We ran r2SCAN on HSE06 geometries on the point defect S_C in cubic diamond (C) (charge -1, spin 1/2, about C2v symmetry, nucleus: C with 3 C at 1.44 to 1.54 Å and 1 S at 1.71 Å, 1.71 Å from the atom with the most spin, mean of 2 alike) (remark: probably depends on the cell's size; in a test radical the isotropic part was over 25% off the all-electron value) and found that its carbon-13 contact hyperfine coupling is 12.4 MHz and its b(¹³C) (where A∥ = a + 2b) is 2.05 MHz.
When Be_Si-Sc_Si in 4H-CSi [P6₃mc] (4H polytype, charge 0, spin 1/2, on the quasi-cubic site of Si and the quasi-cubic site of Si, about C1 symmetry, nucleus: C with 1 C at 1.50 Å, 1 Be at 1.89 Å, 2 Si at 1.95 Å and 1 Sc at 2.40 Å, 1.5 Å from the atom with the most spin) is calculated with HSE, the carbon-13 contact hyperfine coupling is 26.2 MHz, the b(¹³C) (where A∥ = a + 2b) is 23.2 MHz, the atomic spin population (Voronoi partitioning) is 0.237 electrons, the s-projected spin magnetization within the atom's PAW sphere is 0.008 electrons and the site-projected net spin of p character (PAW sphere) is 0.121 electrons.